PBEsol run on Sc4FeAl3 (P4/mmm), (110) surface, 4.5 Å film finished: γ_surf = 1.45 J/m^2
LDA run on BaSrSbI(112̄0) surface (R3m), 9.8 Å thin film finished: γ_surf = 0.67 J/m^2
HSE06 run on TiTaSi(100) surface (P4/nmm), 10.7 Å thin film (remark: doubtful: it includes the strain energy of another functional's geometry) finished: γ_surf = 2.58 J/m^2
HSE06 run on Ca₂MgIn₆(101̄0) surface (P3̄m1), 11.1 Å thin film (remark: doubtful: it includes the strain energy of another functional's geometry) finished: γ_surf = 0.53 J/m^2
PBEsol run on YGaSe2 (R-3m), (11-20) surface, 8.1 Å film finished: γ_surf = 0.67 J/m^2
PBEsol run on Pb₃S₂Se(010) surface (C2/c), 6.3 Å thin film finished: γ_surf = 0.60 J/m^2
PBEsol run on MgHfBi(100) surface (P4/nmm), 8.7 Å thin film finished: γ_surf = 1.15 J/m^2
vdW-DF2 run on Ga4NP3 (P3m1), (11-20) surface, 9.2 Å film (remark: doubtful: it includes the strain energy of another functional's geometry) finished: γ_surf = 0.39 J/m^2
r2SCAN run on NbCrN (P4/nmm), (110) surface, 8.5 Å film finished: γ_surf = 2.23 J/m^2
vdW-DF-C09 run on HPbOI (Pnma), (010) surface, 4.2 Å film (remark: doubtful: it includes the strain energy of another functional's geometry) finished: γ_surf = 0.38 J/m^2
PBEsol run on ErMn₂Ge₂(100) surface (I4/mmm), 3.9 Å thin film finished: γ_surf = 1.76 J/m^2
SevenNet-0 (machine-learned potential) run on Ba₄Bi₂O(100) surface (I4mm), 7.8 Å thin film finished: γ_surf = 0.33 J/m^2
HSE06 run on Mg₂Zr₂Ti(110) surface (I4/mmm), 4.3 Å thin film (remark: doubtful: it includes the strain energy of another functional's geometry) finished: γ_surf = 1.33 J/m^2
MS-B86bl run on TaNb₂Mo₃(010) surface (Amm2), 6.4 Å thin film (remark: doubtful: it includes the strain energy of another functional's geometry) finished: γ_surf = 3.28 J/m^2
MACE-MPA-0 (machine-learned potential) run on BaScAgS2Se (Cmcm), (110) surface, 3.8 Å film finished: γ_surf = 0.49 J/m^2
HSEsol+SOC run on nickel monogermanide(001) surface (P4/nmm), 14.4 Å thin film (remark: doubtful: it includes the strain energy of another functional's geometry) finished: γ_surf = 1.72 J/m^2
HSE06 run on TcP₃(010) surface (Pnma), 6.1 Å thin film (remark: doubtful: it includes the strain energy of another functional's geometry) finished: γ_surf = 1.73 J/m^2
SevenNet-l3i5+D3(BJ) (machine-learned potential) run on GaMoO₄F(100) surface (P4/nmm), 13.6 Å thin film finished: γ_surf = 0.48 J/m^2
r2SCAN run on Co₂PtNi₃(0001) surface (R3̄m), 18.5 Å thin film finished: γ_surf = 1.63 J/m^2
PBEsol run on Ti3CN2 (P4/nmm), (100) surface, 9.0 Å film finished: γ_surf = 3.34 J/m^2
HISS run on InBiO₄(100) surface (Cmmm), 10.2 Å thin film (remark: doubtful: it includes the strain energy of another functional's geometry) finished: γ_surf = 2.09 J/m^2
r2SCAN run on FeCoHfSi₂(100) surface (I4̄m2), 5.6 Å thin film finished: γ_surf = 2.85 J/m^2
HSE06 run on LaCrS₃(001) surface (Pnma), 13.0 Å thin film finished: γ_surf = 0.77 J/m^2
PBEsol run on W3Cr2 (P4/mmm), (001) surface, 7.6 Å film finished: γ_surf = 4.21 J/m^2